Simulation summary

compound, space group, method, field gradient Vzz (H) [×10²¹ V/m²], field gradient's asymmetry (H), quadrupole coupling size (H) [MHz], highest NQR line (H) [MHz], field gradient Vzz (P) [×10²¹ V/m²], field gradient's asymmetry (P)
HPOF2, "Pbca, No. 61", r2SCAN+rVV10, 1.70, 0.02, 0.117, 0.088, -11.5, 0.61